Simulation summary

r²SCAN+rVV10 run on C20H26N4 (space group P-1) finished: formation enthalpy = -0.05 eV/atom
r²SCAN+rVV10 run on La₂SiCl₂ (space group R-3m, rhombohedral) finished: formation enthalpy = -1.89 eV/atom
r²SCAN run on KSr₂Ta₃O₁₀ (space group P4/mmm, tetragonal) finished: formation enthalpy = -3.17 eV/atom
r²SCAN run on SrCuSi₂ (space group P2₁/m, monoclinic) finished: formation enthalpy = -0.38 eV/atom
r²SCAN run on Mo₂NiPd₆ (space group Fmmm, orthorhombic) finished: formation enthalpy = -0.04 eV/atom
r²SCAN run on Ba2RhPt3As4 (space group P-4m2) finished: formation enthalpy = -0.84 eV/atom
r²SCAN+U run on CuCd₂F₆ (space group P4₂/mnm, tetragonal) finished: formation enthalpy = -2.25 eV/atom
r²SCAN run on MgMnB14 (space group Imma) finished: formation enthalpy = -0.12 eV/atom